reaction C2H6(g) → 2 CH3(g), parent molecule: ethane
functional: B2GP-PLYP-D3(BJ)//ωB97X-D3(BJ)
remark: not checked against measurements
BDE at 0 K: 3.71 eV

the gas-phase dissociation Ir(C2H4)(CO) → Ir(CO) + C2H4
functional: PBE0-D3(BJ)//ωB97X-D3(BJ)
remark: not checked against measurements
BDE at 0 K: 1.76 eV

unimolecular gas-phase decomposition of RuO2(OH) to RuO2 + OH
functional: B2GP-PLYP-D3(BJ)//ωB97X-D3(BJ)
remark: not checked against measurements
BDE at 0 K: 3.33 eV

H atom loss from gaseous GeHCl2 to form GeCl2
functional: r2SCAN-D4//ωB97X-D3(BJ)
remark: not checked against measurements
BDE at 0 K: 1.40 eV

gas-phase dissociation HfI(NMe2)3 → HfI(NMe2)2 + NMe2
functional: B2GP-PLYP-D3(BJ)//ωB97X-D3(BJ)
remark: not checked against measurements
BDE at 0 K: 4.39 eV

the gas-phase dissociation SF4Cl → SF3Cl + F
functional: r2SCAN-D4//ωB97X-D3(BJ)
remark: not checked against measurements
BDE at 0 K: 2.18 eV

gas-phase dissociation ZrCl3(OtBu) → ZrCl3 + OtBu
functional: B2GP-PLYP-D3(BJ)//ωB97X-D3(BJ)
remark: not checked against measurements
BDE at 0 K: 5.34 eV

the gas-phase dissociation CF3CN → CF3C + N, parent molecule: trifluoroacetonitrile
functional: PBE0-D3(BJ)//ωB97X-D3(BJ)
remark: not checked against measurements
BDE at 0 K: 9.20 eV